| formula | space group | system | method | remark | result |
|---|---|---|---|---|---|
| ZrO₂(1̄11) (monoclinic, hydroxylated, 4.5 bridging OH/nm²) | - | band of the O-H stretch of OH bonded to Hf and two Zr (one mode per cell) at the reacting site after the step O-H* + O-HfCl3* → (O)2HfCl2* + HCl (earlier: HfCl4 binds at O-H and loses Cl as HCl), in-plane cell area of 1.3 nm² | rev-vdW-DF2 | not checked against measurements; the product may have lower forms | infrared intensity (per cell, field normal to the surface) 6.9 km/mol |
| zinc-blende indium monophosphide | - | Au_In, charge +1, spin 3/2, about Td symmetry, nucleus: P with 1 Au at 2.45 Å and 3 In at 2.58 Å, 2.45 Å from the atom with the most spin, mean of 4 alike | r2SCAN on HSE06 geometries | the ground state is unsure | net spin on the atom (in its Voronoi cell) 0.315 electrons |
| diplatinum silicide | I4/mmm | under uniaxial tension along [100], all other stress components relaxed | r²SCAN | - | strain energy (at 1% tensile strain) 0.7 meV/atom; strain energy (at 2.5% tensile strain) 4.6 meV/atom; strain energy (at 5% tensile strain) 18.2 meV/atom; strain energy (at 7.5% tensile strain) 40.3 meV/atom; strain energy (at 8.8% tensile strain) 54.4 meV/atom; strain energy (at 9.4% tensile strain) 62.2 meV/atom |
| Ta₂O₅ (amorphous) | - | one Kr atom | transition-state theory on r2SCAN on r2SCAN+rVV10 geometries | not checked against measurements; a learned potential made the glass; uncertain by an order of magnitude or more; a real film may be far more permeable; in some cells one of the path's saddles is unconfirmed, so the barrier may be too low, or the energy may include a settling of the glass | log10 of the permeability in mol/(m s Pa) (dilute gas, 25 °C, median over 5 cells) -83.9; log10 of the permeability in mol/(m s Pa) (dilute gas, 200 °C, median over 5 cells) -58.2; log10 of the permeability in mol/(m s Pa) (dilute gas, 400 °C, median over 5 cells) -45.2 |
| amorphous In-Ga-Zn-O (In:Ga:Zn = 1:2:1) | - | O atom (bonded to 1 Ga and 2 Zn; 2.77 Å from the defect) at an O vacancy (charge 0; the missing O was bonded to 1 In, 1 Ga and 1 Zn; nearest metals Ga at 1.7 Å, Zn at 1.7 Å, In at 2.9 Å, Ga at 3.1 Å and Ga at 3.2 Å) | HSE06 on r2SCAN geometries | such values missed their lab check; a learned potential made the glass; includes a lasting rearrangement of the glass | quadrupole coupling C_Q of ¹⁷O 4.71 MHz |
| metal-insulator-metal stack of monoclinic (010) HfO₂ with (001) TiN electrodes and an additional oxygen dose of 7.5 × 10¹⁴ atoms/cm² | - | O atom (bonded to 1 H at 1.01 Å, 1 Ti at 2.05 Å and 2 Hf at 2.33 to 2.34 Å; bonded to the added H; 2.2 Å into the monoclinic HfO2(010) from the electrode's outer plane) at H on O's site (2.0 Å into the monoclinic HfO2(010) from the electrode's outer plane) in a stack | LAK ΔSCF on r2SCAN geometries | atoms' shifts narrowly missed their lab check; one small model of the interface; includes a wider rearrangement of the stack; atoms move off their sites; the oxide's binding energies are probably too high | core-level O 1s binding energy (from the Fermi level, calibrated to one measured line) 531.11 eV |
| diffusion of the Si self-interstitial along the coincidence interface of B20 CoSi(001) with N-terminated TiN(111) | - | 6:15 coincidence cell, rotation angle 0°, TiN strained by 1.5% and -2.4% | RPBE | the same calculation in r2SCAN missed its lab check; an idealized interface; the defect's lowest form includes an antisite, and might come apart; a path might leave an antisite behind; not relaxed in its magnetic state; the interface was relaxed in a higher electronic state | migration barrier (along [010]) 1.91 eV; migration barrier in the easiest direction minus the bulk's 0.81 eV; migration barrier in the easiest direction minus the bulk's, plus the segregation energy -4.57 eV |
| amorphous ternary oxide containing gallium and zinc in a mole ratio of 1 to 5 | - | Ga atom (bonded to 4 O at 1.81 to 1.87 Å) (the 2nd highest in coupling of 3 such), quenched sample no. 6, free of defects | HSE06 on r2SCAN geometries | such values missed their lab check; a learned potential made the glass | quadrupole coupling C_Q of ⁷¹Ga 13.4 MHz |